transition-state theory on r2SCAN+rVV10 run on α-cristobalite SiO2(101) with 4.9 single silanols per nm², reaction O-WF5* + MeOH → O-WF4(OMe)* + HF (co-reactant's ligand exchange; following O-H* + WF6 → O-WF5* + HF; the grafted W is bonded to one O of the surface), 1.63 nm² cell (remark: this method missed its lab check on barriers) finished: log10 k for the surface reaction of the adsorbed reactant (k in s⁻¹, 300 °C) = 3.8, log10 k for the surface reaction of the adsorbed reactant (k in s⁻¹, 400 °C) = 4.7